Relaxed structures from a DFT study of the aqueous cleavage of the P-O bond of PO(OH)2-OPO(OH)2 (a cluster model of phosphosilicate glass) by F⁻; 3 further explicit waters

They can include metastable forms and fragments. Learned potentials proposed many of the starting structures.

The reactants' complex (1 F, 10 H, 10 O and 2 P atoms, charge -1, singlet), relaxed in B3LYP-D4 in a continuum of water:
23
pbc="F F F"
O 1.755 0.798 -2.425
P 0.884 1.118 -1.28
O 1.711 1.513 -0.014
O -0.145 2.249 -1.601
O -0.011 -0.153 -0.888
P -0.613 -0.831 0.465
O -1.319 0.208 1.279
O -1.437 -1.987 -0.036
O 0.662 -1.307 1.256
F -0.465 -3.905 -1.119
O 0.382 2.198 2.07
O -2.229 2.343 -0.12
O 1.969 -3.182 -0.012
H 1.202 1.856 0.81
H -0.993 2.312 -1.02
H -0.89 -3.09 -0.668
H 1.212 -2.019 0.786
H -0.327 1.522 1.938
H -0.06 3.056 1.973
H -2.054 1.539 0.432
H -3.034 2.146 -0.623
H 2.572 -2.812 -0.676
H 1.23 -3.571 -0.527

An intermediate (1 F, 10 H, 10 O and 2 P atoms, charge -1, singlet), relaxed in B3LYP-D4 in a continuum of water:
23
pbc="F F F"
O -0.839 -0.571 1.091
P -1.099 -0.823 -0.437
O -1.325 0.585 -1.11
O -2.484 -1.543 -0.492
O -0.048 -1.632 -1.113
P 2.152 1.82 -1.872
O 3.135 2.356 -2.832
O 0.706 1.803 -2.212
O 2.596 1.296 -0.553
F 2.428 -2.091 2.227
O 0.96 1.176 1.663
O -4.493 -0.428 0.71
O 2.449 -1.498 -0.133
H -0.507 1.03 -1.493
H -3.257 -1.09 -0.013
H 2.428 -1.832 1.252
H 1.541 1.268 0.872
H 0.563 2.052 1.792
H -0.125 0.128 1.317
H -4.335 -0.353 1.666
H -4.617 0.487 0.408
H 1.532 -1.599 -0.504
H 2.638 -0.542 -0.236
